First-principles data

| crystal | space group | system | method | remark | binding energy to the dislocation (positive if they attract, Fermi level 0.16 eV above the valence band) [eV] | binding energy to the dislocation (positive if they attract, Fermi level 1.11 eV above the valence band) [eV] |
|---|---|---|---|---|---|---|
| silicon | Fd3̄m, #227 | interstitial K at the 30° Shockley partial, Burgers vector 1/6⟨112⟩, line along ⟨110⟩, glide plane (111), core structure: glide set, with its core atoms paired along the line, one defect per 15.4 Å of line | HSE06 on r2SCAN geometries | the same calculation in r2SCAN missed its lab check | 3.73 | 3.25 |